- alpha-LiAlO2 (R-3m), -0.5% biaxial strain in the (0001) plane: PBEsol (remark: without LO-TO splitting) ω_max(Γ) 721 cm-1